Computed values

F⁺ fragment ion production via e⁻ + CH$_2$FCF$_2$ → CH$_2$FCF + F⁺ + 2e⁻ in the gas phase, parent molecule: 1,1,2-trifluoroethyl radical by CCSD(T)//ωB97X-D3(BJ) (remark: not checked against measurements) → E$_{th}$ (thermochemical, 0 K) 21.86 eV
SiO$_2$ (amorphous, surface OH: 4.1 nm⁻²), band of the C-C stretch of CH bonded to two C (mixed with the bend of CH bonded to two C; the highest in wavenumber of 4 such; 2 modes per cell) at the reacting site after the step O-H* + SiPh(OMe)3 → O-SiPh(OMe)2* + MeOH, computational cell 1.5 nm² in area by r2SCAN+rVV10 (remark: such values missed their lab check in r2SCAN+rVV10; one small patch, and a learned potential made the glass; the product may have lower forms) → lowest harmonic normal-mode frequency within the band 1601 cm-1, highest harmonic frequency in the band 1625 cm-1
H$_2$Se adsorbed on H-terminated Si(111), with one H on each top Si atom, molecularly adsorbed at 0.87 per nm² by r2SCAN+rVV10 → shortest non-bonded adsorbate H to surface H distance 2.41 Å, largest Se-H bond length change upon adsorption 0.002 Å
alpha-alumina, Al vacancy defect adjacent to a H interstitial, charge -1, spin 1/2, about C1 symmetry, nucleus: O with 4 Al at 1.86 to 2.08 Å, 2.29 Å from the atom with the most spin by HSE06 hybrid DFT → isotropic part of the ¹⁷O hyperfine tensor -34.4 MHz, axial component of the ¹⁷O hyperfine tensor, (A∥ − A$_{iso}$)/2 -25.1 MHz, ¹⁷O quadrupole coupling constant 3.48 MHz, asymmetry parameter of the electric-field-gradient (EFG) tensor 0.74, N↑ − N↓ in the atom's Voronoi cell 0.145 electrons, s-orbital spin population in the atom's PAW sphere 0.005 electrons
wurtzite gallium nitride (No. 186), Fe incorporated on the Ga sublattice, charge state 0, 5 unpaired spins, defect concentration 1e20 cm⁻³ by r2SCAN + T-matrix and Boltzmann transport (remark: this method missed its lab check; leaves out scattering by the defect's spin or reorientation) → 300 K lattice thermal conductivity k$_{⊥c}$ 217 W/mK, c-axis lattice thermal conductivity κ$_L$ at 300 K 218 W/mK
the gas-phase dissociative electron attachment e⁻ + RuOCl2 → RuOCl⁻ + Cl by PBE0-D3(BJ)//ωB97X-D3(BJ) (remark: not checked against measurements; a ground state's spin is unsure) → E$_{th}$ (thermochemical, 0 K) 1.02 eV
amorphous InGaZnO4, O atom (bonded to 1 In, 1 Ga and 1 Zn; 3.80 Å from the defect) at an O vacancy (charge +2; the missing O was bonded to 1 In, 2 Ga and 1 Zn; nearest metals Ga at 2.3 Å, In at 2.4 Å, Ga at 2.5 Å, Ga at 2.8 Å and Zn at 2.9 Å) by LAK on r2SCAN geometries (remark: such values missed their lab check; a learned potential made the glass; the sign means little, as η is near 1) → ¹⁷O C_Q -4.14 MHz
monoclinic Al$_7$BN$_8$ (No. 8), Mo incorporated on the B sublattice, ordered phase of the alloy by HSE06 hybrid DFT → distance between Mo and its nearest neighbor N in the +3 charge state 1.85 Å, off-centre displacement of the Mo atom at charge +3 0.12 Å, distance between Mo and its nearest neighbor N in the +2 charge state 1.89 Å, off-centre displacement of the Mo atom at charge +2 0.19 Å, distance between Mo and its nearest neighbor N in the +1 charge state 1.98 Å, off-centre displacement of the Mo atom at charge +1 0.27 Å